DFT results

Compound  Space group  Method  Remark  Formation energy [eV/atom]
WTa<sub>2</sub>Si<sub>2</sub>  P4/mbm  PBEsol  -  -0.48
MgBa<sub>5</sub>  P4/mmm  HSE06  doubtful: it includes the strain energy of another functional's geometry  -0.01